Calculated properties

## YSc3Ni4 (space group R-3m), (10-10) surface, 6.4 Å film
DFT-r2SCAN results
vacuum work function: 3.22 eV

## Al7GaSb2As6 (space group Pmm2, no. 25)
DFT-HSE06 results
average distance from Sb to its 4 nearest neighbors: 2.599 Å

## VTiGe (space group I4/mmm, no. 139)
r²SCAN+D3(BJ) results
mean atomic volume: 14.7 Å³ per atom

## Cr2B (space group Fddd), (010) surface, 3.6 Å film
r²SCAN+rVV10 results
vacuum work function: 4.19 eV
experiment: Cr2B (Fddd): work function = 2.46 eV (extrapolated to 0 K from linear high-temperature dependence)

## Zn2CdMgSe4 (space group P3m1, no. 156)
DD-r²SCANH results
calculated largest gap near E_F: 2.626 eV
calculated HOMO-LUMO gap: 2.626 eV

## Ta2ZnSO5 (space group P1, no. 1), middle pair
DFT-PBEsol results
remark: doubtful: the reference from which the result counts may be unsound
pair interaction energy (negative = attractive): 0.122 eV

## PdY2Ca (space group P4/mmm, no. 123)
MACE-MPA-0 (machine-learned potential) results
mean atomic volume: 29.8 Å³ per atom

## NbTa4 (space group I4/m, no. 87)
HISS results
calculated E_gap: 0.00 eV

## Zn4Au5Ge (space group P4/mmm, no. 123), (101) surface, 9.4 Å film
HSE12s results
N(E) within ~0.2 eV of E_F: 0.323 states/eV per atom

## L12 Ni3Pt (space group Pm-3m, no. 221), (111) surface, 4.2 Å film
PBEsol+SOC results
magnetic moment: 0.61 Bohr magnetons per atom

## SrCu2Sn (space group R-3m), (11-20) surface, 8.9 Å film
HSE12 results
calculated E_gap: 0.00 eV

## Zn3ZrSc (space group Cmcm, no. 63), (001) surface, 8.5 Å film
DFT-r2SCAN results
specific surface energy: 1.71 J/m2

## antifluorite Mg2Ge (space group Fm-3m), (110) surface, 6.7 Å film
DFT-r2SCAN results
electron affinity χ: 4.03 eV

## SrPO3F (strontium monofluorophosphate) (space group P21/c, no. 14), neutral strontium vacancy (V_Sr), 24-atom cell, from the pure elements
MACE-MPA-0 (machine-learned potential) results
energy of formation: 10.15 eV

## Rb6Zn3PTe5 (space group P-1), close pair
DFT-PBEsol results
pair interaction energy (negative = attractive): -0.656 eV

## AlAsO4 (aluminum arsenate) (space group P21, no. 4), (100) surface, 13.3 Å film
optPBE-vdW results
remark: doubtful: a missing or small moment may come from starting with too little spin, or none
vacuum work function: 7.53 eV

## melilite-type strontium zinc silicate
GAM results
calculated largest gap near E_F: 4.208 eV
calculated HOMO-LUMO gap: 4.208 eV

## Cd2EuSb2 (space group P-3m1, no. 164), (0001) surface, 14.9 Å film
DFT-r2SCAN results
remark: doubtful
N(E) within ~0.2 eV of E_F: 0.432 states/eV per atom

## Zr2Hf3CN4 (space group R3m, no. 160), neutral hafnium vacancy (V_Hf) (site 2 of 3), 30-atom cell
r²SCAN+SOC results
N(E) within ~0.4 eV of E_F: 0.229 states/eV per atom

## fct PtCo, antimony-for-cobalt substitution (Sb_Co), 1 in 16
DFT-r2SCAN results
unit-cell parameter a: 2.702 Å
unit-cell parameter c: 3.749 Å
average bond length at the dopant site (12 nearest neighbors): 2.763 Å
relative variation of the volume per atom: 2.519 %

## GaZrSe (space group P4/nmm, no. 129)
SCAN results
N(E) within ~0.4 eV of E_F: 0.481 states/eV per atom

## NiCoIr6 (space group C2/m, no. 12)
DFT-r2SCAN results
N(E) within ~0.4 eV of E_F: 0.929 states/eV per atom
spin polarization near E_F: -17.05 %
max. atomic spin moment m_s: 2.001 μ_B

## Co3Cu3S8 (space group R-3m), neutral S vacancy (next to 2 Co and 2 Cu), 28-atom cell, from the pure elements
DFT-HSE06 results
remark: doubtful: it includes the strain energy of another functional's geometry
energy of formation: 0.79 eV

## In2ZnNiRh4 (space group P4/mmm, no. 123)
DFT-PBEsol results
formation enthalpy: -0.26 eV atom⁻¹